We ran r2SCAN+D3(BJ) on HfBa2O4 in I4/mmm, no. 139 and found that its volume is 16.6 Å³ per atom.
We ran r2SCAN on the Ta3C2(10-11) surface in R-3c, no. 167 (thickness t = 9.0 Å) and found that its surface energy is 3.39 J/m².
We ran PBEsol on a neutral In-on-Ag antisite (site 3 of 3) in Au5Ag3In6Sn2 in Pmm2 (32-atom cell) and found that its density of states within about 0.4 eV of the Fermi level is 0.308 states/eV per atom.
We ran HSE06 on the Rh2MnZr(110) surface in Fm-3m, no. 225 (thickness t = 8.9 Å) and found that its calculated band gap is 0.00 eV.
We ran r2SCAN+rVV10 on the δ-Ni2Al3(11-20) surface (thickness t = 6.0 Å) and found that its calculated band gap is 0.00 eV.
When a Cl dopant on an O site (Cl(O)) in MoTiBa2O6 in I4/mmm, no. 139 (substituted fraction x = 1/18) is calculated with PBEsol, the substitution energy is 3.79 eV.
We ran MACE-MPA-0 (machine-learned potential) on a Sc dopant on a Nb site (Sc(Nb)) in Au2Nb in P6/mmm, no. 191 (substituted fraction x = 1/9) and found that its substitution energy is -1.37 eV.
When the KAsSeO6(11-20) surface in P312, no. 149 (thickness t = 9.7 Å) is calculated with HSE06, the surface energy is 0.47 J/m².
When a neutral interstitial H atom (H(i)) in Ir2Ca2GeSi in P4mm, no. 99 (supercell size: 24 atoms, reference: pure elements) is calculated with r2SCAN+SOC (remark: doubtful: it includes the strain energy of another functional's geometry), the defect formation energy is -0.49 eV.
We ran HSE06 on a Cu dopant on a Zn site (Cu(Zn)) in Zn2YBaGe2 in P63/mmc, no. 194 (substituted fraction x = 1/12) (remark: doubtful: it includes the strain energy of another functional's geometry) and found that its substitution energy is -0.40 eV.
We ran PBEsol on a neutral La monovacancy (V(La)) in Pd4La2Sb3As in P-4m2, no. 115 (supercell size: 30 atoms, reference: pure elements) and found that its defect formation energy is 4.33 eV.
When the (10-11) surface of Mo3N2 in R-3c (6.2 Å film) is calculated with HSE03, the work function is 4.07 eV.
We ran r2SCAN on a neutral Zr-on-Pd antisite defect (Zr(Pd)) (site 2 of 2) in Pd3Zr in I4/mmm, no. 139 (Zr-rich case, periodic cell with 32 atoms) and found that its defect formation energy is -0.14 eV.
When Y2Ge5 in Pmmn is calculated with PBEsol (remark: without LO-TO splitting), the top optical phonon is 253 cm⁻¹.
We ran PBEsol on inverse perovskite PbBa3O and found that its longitudinal speed of sound in a polycrystal is 3.388 km/s, its transverse speed of sound in a polycrystal is 2.022 km/s and its elastic Debye temperature is 209.9 K.
We ran HSE06 on the Zn4Cu4Hf(100) surface in I4/mmm, no. 139 (thickness t = 8.4 Å) and found that its work function is 4.43 eV.
When Zn2RhLa6 in P-62m, no. 189 is calculated with r2SCAN, the density of states within about 0.4 eV of the Fermi level is 1.199 states/eV per atom.
When a neutral Sc-on-Sb antisite defect (Sc(Sb)) in ordered Sc5Sb1.5As1.5 in P-62m, no. 189 (32-atom simulation cell) is calculated with HSE06, the density of states within about 0.4 eV of the Fermi level is 0.642 states/eV per atom.
When the (010) surface of AlBN2 in Pc (11.3 Å film) is calculated with TM, the ionization potential is 5.01 eV.
We ran PBEsol on Pd3Se8 in R-3, no. 148 and found that its density of states within about 0.4 eV of the Fermi level is 0.484 states/eV per atom.
When a Sn dopant on a Mg site (Sn(Mg)) (4-fold site) in AlIn4Mg3Ba2 in C222, no. 21 (substituted fraction x = 1/9) is calculated with HSE06, the density of states within about 0.4 eV of the Fermi level is 0.359 states/eV per atom.
When a Sc dopant on a Zr site (Sc(Zr)) in Ga2IrZr in Cmcm, no. 63 (substituted fraction x = 1/8) is calculated with HSE06, the density of states within about 0.4 eV of the Fermi level is 0.373 states/eV per atom.
We ran MACE-MPA-0 (machine-learned potential) on YScTa2N4O2 in Cm and found that its volume is 12.3 Å³ per atom.
When a neutral N monovacancy (V(N)) (site 4 of 5) in Ga2In4N5As in P1, no. 1 (supercell size: 24 atoms, reference: pure elements) is calculated with BEEF-vdW (remark: doubtful: it includes the strain energy of another functional's geometry), the defect formation energy is 0.42 eV.